Calculations on phosphorus diffusing interstitially in cubic cobalt monoaluminide (space group Pm3̄m) (p(PH₃) = p(H₂) = 1 bar, assuming a dilute solution and no compound formation) with RPBE + harmonic transition-state theory on rescaled r2SCAN geometries and vibrations (remark: not checked against measurements; run without spin, though r2SCAN would give the crystal moments; the small cell strains the interstitial, raising its energy; the small cell strains the saddle, raising its energy) yield a log₁₀[Φ/(atoms m⁻¹ s⁻¹)] at 100 °C of -51.8, a log₁₀[Φ/(atoms m⁻¹ s⁻¹)] at 400 °C of -18.5 and a log₁₀[Φ/(atoms m⁻¹ s⁻¹)] at 800 °C of -3.0.

With r2SCAN+rVV10 + harmonic transition-state theory on rescaled r2SCAN geometries and vibrations, we obtain for chlorine diffusing interstitially in orthorhombic titanium disilicide (space group Cmcm) (migration through the Si site with Cl kicking out its occupant, in the [001] direction of maximum diffusivity, 1 bar Cl₂ atmosphere, extrapolated from infinite dilution without compound formation) (remark: not checked against measurements; one hop wasn't confirmed by a DFT saddle, so a barrier may be higher; reaching this path from the most stable site may cost more) a log₁₀[Φ/(atoms m⁻¹ s⁻¹)] at 100 °C of -74.6, a log₁₀[Φ/(atoms m⁻¹ s⁻¹)] at 400 °C of -33.4 and a log₁₀[Φ/(atoms m⁻¹ s⁻¹)] at 800 °C of -14.2.

With PBEsol + harmonic transition-state theory on rescaled r2SCAN geometries and vibrations, we obtain for P migration by the interstitial mechanism in TaN (space group P-6m2) (at rest P takes a site of N and pushes that atom out, in the fastest direction, within the (001) plane, under 1 bar each of PH3 and H2, as if the solution stayed dilute and no compound formed) (remark: not checked against measurements; the small cell strains the interstitial, raising its energy; the small cell strains the saddle, raising its energy; a lower path may have been missed) a log₁₀[Φ/(atoms m⁻¹ s⁻¹)] at 100 °C of -118.5, a log₁₀[Φ/(atoms m⁻¹ s⁻¹)] at 400 °C of -55.4 and a log₁₀[Φ/(atoms m⁻¹ s⁻¹)] at 800 °C of -26.1.

Calculations on O migration by the interstitial mechanism in Mo2C (space group Pbcn) (in the fastest direction, along [001], under 1 bar of O2, as if the solution stayed dilute and no compound formed) with r2SCAN + harmonic transition-state theory (remark: not checked against measurements; the lowest interstitial has a host atom off its site, which may take a high barrier to reach; in the undisturbed crystal it would dissolve less, bind to vacancies more strongly and perhaps move faster; reaching this path from the most stable site may cost more) yield a log₁₀[Φ/(atoms m⁻¹ s⁻¹)] at 800 °C of 15.4.

Calculations on N migration by the interstitial mechanism in HfB2 (space group P6/mmm) (in the fastest direction, within the (001) plane, under 1 bar of N2, as if the solution stayed dilute and no compound formed) with r2SCAN+rVV10 + harmonic transition-state theory on rescaled r2SCAN geometries and vibrations (remark: not checked against measurements; a lower path may have been missed) yield a log₁₀[Φ/(atoms m⁻¹ s⁻¹)] at 100 °C of -47.8, a log₁₀[Φ/(atoms m⁻¹ s⁻¹)] at 400 °C of -18.6 and a log₁₀[Φ/(atoms m⁻¹ s⁻¹)] at 800 °C of -5.1.

Calculations on phosphorus diffusing interstitially in hexagonal cobalt metal (space group P6₃/mmc) (ferromagnetic, along the fastest direction, lying in the (001) plane, at 1 bar P2, assuming a dilute solution with no compound formation) with PBEsol + harmonic transition-state theory on rescaled RPBE geometries and vibrations (remark: not checked against measurements) yield a log₁₀[Φ/(atoms m⁻¹ s⁻¹)] at 100 °C of 2.0, a log₁₀[Φ/(atoms m⁻¹ s⁻¹)] at 400 °C of 9.4 and a log₁₀[Φ/(atoms m⁻¹ s⁻¹)] at 800 °C of 12.8.

With RPBE + harmonic transition-state theory on rescaled r2SCAN geometries and vibrations, we obtain for iodine diffusing interstitially in cubic platinum dialuminide (space group Fm3̄m) (lowest-energy state has I occupying a Pt site with that Pt displaced, partial pressures of HI and H₂ both 1 bar, assuming dilute solution and no compound) (remark: not checked against measurements; the lowest interstitial has a host atom off its site, which may take a high barrier to reach; in the undisturbed crystal it would dissolve less, bind to vacancies much more strongly and perhaps move faster) a log₁₀[Φ/(atoms m⁻¹ s⁻¹)] at 100 °C of -47.3, a log₁₀[Φ/(atoms m⁻¹ s⁻¹)] at 400 °C of -18.2 and a log₁₀[Φ/(atoms m⁻¹ s⁻¹)] at 800 °C of -4.7.

With r2SCAN+rVV10 + harmonic transition-state theory on rescaled r2SCAN geometries and vibrations, we obtain for hydrogen diffusing interstitially in cubic nickel disilicide (space group Fm3̄m) (tunneling neglected, 1 bar H₂, assuming a dilute solution and no compound formation) (remark: not checked against measurements; reaching this path from the most stable site may cost more) a log₁₀[Φ/(atoms m⁻¹ s⁻¹)] at 100 °C of -6.5, a log₁₀[Φ/(atoms m⁻¹ s⁻¹)] at 400 °C of 4.9 and a log₁₀[Φ/(atoms m⁻¹ s⁻¹)] at 800 °C of 10.3.